Simulation summary

Crystal, Case, Functional, Remark, BE(Hf 4f7/2) relative to E_vac of the surface prior to adsorption (single-line experimental calibration) [eV]
bare monoclinic HfO2(001), "surface Hf atom (bonded to 5 O, and to As of the adsorbate; 0.9 Å below the adsorbate-free surface's top heavy atom) beside intact adsorbed AsH3, coverage 0.95 per nm²", HSE06 ΔSCF on r2SCAN+rVV10 geometries, "its lab check passed, but had no case like this; the surface is metastable, as it has a lower form; its calibration, in a metal, may not carry over; less sure for a transition metal in a compound", 22.06